We ran DFT (r2SCAN) on BaRu2SnO6 in P4/mmm, #123 and found that its D_calc is 7.284 g/cm^3, its avg. NN distance rNN is 2.147 Å, its a is 3.980 Å, its lattice parameter c is 7.977 Å and its average Ru-site bond length (6 nearest neighbors) is 1.992 Å. When CaIrPd in Imma, #74 is calculated with BLYP, the enthalpy of formation is -0.7 eV/atom.